Simulation summary

Compound & Symmetry & Case & Functional & Remark & Result \\
\hline
Ru$_8$Ge & I4/mmm, #139 & - & r²SCAN & doubtful: it includes the strain energy of another functional's geometry & energy of formation 0.07 eV per atom \\
Kr & P6$_3$/mmc, #194 & P = 2 GPa & rev-vdW-DF2 & - & hole mass (harmonic mean over directions) 1.416 m_e \\
Ga$_2$CuMg$_6$ & P$\bar{6}$2m, #189 & - & r²SCAN & - & bulk modulus 54 GPa \\
CuCl$_2$ & - & sheet, -2.4% in-plane uniaxial strain perpendicular to the shortest lattice vector & DFT-LDA & - & density of states within about 0.2 eV of the Fermi level 1.060 states/eV per atom; largest spin moment on one atom 0.000 μB \\